We ran PBEsol+D3 on In3PAsSb (Imm2, No. 44) and found that its theoretical VBM–CBM gap is 0.00 eV.